First-principles data

## Cr$_{2}$Cu$_{5}$O$_{10}$ (space group P$\bar{1}$, triclinic)
r2SCAN+U results
electrons per atom (filled shells, Cu 3d): 9.2
band centre from the valence band top (filled shells, Cu 3d): -4.02 eV
electrons per atom (filled shells, Cr 3d): 3.9
band centre from the valence band top (filled shells, Cr 3d): -4.64 eV
electrons per atom (filled shells, O 2p): 4.9
band centre from the valence band top (filled shells, O 2p): -4.12 eV

## La5MgIn6 (space group Immm)
r2SCAN results
electrons per atom (filled shells, In 5p): 2.1
band centre from the Fermi level (filled shells, In 5p): -1.74 eV

## ZnAuBa (space group Immm, orthorhombic)
r2SCAN results
resistivity times mean free path along worst axis: 20.7 ×10⁻¹⁶ Ω m²

## silver chromium thiophosphate (space group P2/c, monoclinic)
r2SCAN results
mean spins with what they induce (Cr): 2.9 μB

## AgCu4(PO4)3 (space group C2/c)
HSE06 results
sizes of the largest moments within atomic spheres (Cu): 0.80 μB

## CaCl2-type platinic oxide
r2SCAN results
mean Bader basin volume (Pt): 12.4 Å³
mean Bader basin volume (O): 9.9 Å³

## C$_{13}$H$_{13}$N$_{4}$O$_{7}$P (space group P$\bar{1}$, triclinic)
r2SCAN+rVV10 results
electrons per atom (filled shells, C 2p): 2.7
band centre from the valence band top (filled shells, C 2p): -5.18 eV
electrons per atom (filled shells, H 1s): 0.6
band centre from the valence band top (filled shells, H 1s): -5.75 eV
electrons per atom (filled shells, P 3p): 1.3
band centre from the valence band top (filled shells, P 3p): -6.93 eV

## NiMgAs$_{2}$O$_{7}$ (space group P2$_{1}$/c, monoclinic)
r2SCAN+U results
quadrupole coupling size (Ni): 26.9 MHz
highest NQR line (Ni): 13.7 MHz